First-principles data

fluorinated monoclinic HfO₂(001) with 7.6 × 10¹⁴ bridging F atoms/cm², F atom (bonded to Mo; F-Mo 1.83 Å) of intact adsorbed MoF6, coverage 0.95 per nm² / r2SCAN ΔSCF on r2SCAN+rVV10 geometries (remark: not checked against measurements; one of several forms of this termination; the surface is metastable, as it has a lower form; partly dissociated, with a bond stretched by over 18%; at best metastable, as a reacted form is lower) / initial-state contribution to the fluorine 1s chemical shift from fluorine bonded to molybdenum in MoF₆ vapour: -0.52 eV